First-principles data

At the vdW-DF2 level, Zr₂N₂O (101) (I4/mmm, no. 139) (11.3 Å film) shows a VBM depth below vacuum of 5.34 eV.
According to BEEF-vdW, the (110) surface of CoCuInBi (Pmc21) (12.9 Å film) has an electronic density of states near the Fermi level (within about 0.2 eV) of 0.791 states/eV per atom.
At the DFT-HSE06 level, the (110) surface of LaTa2Fe3 (P4/mmm) (8.6 Å film) (remark: doubtful: it includes the strain energy of another functional's geometry) shows an E_surf of 0.22 J/m2.
According to DFT (LDA), TiRuRhZn (110) (F4̄3m, no. 216) (4.3 Å film) has an electronic density of states near the Fermi level (within about 0.2 eV) of 1.009 states/eV per atom.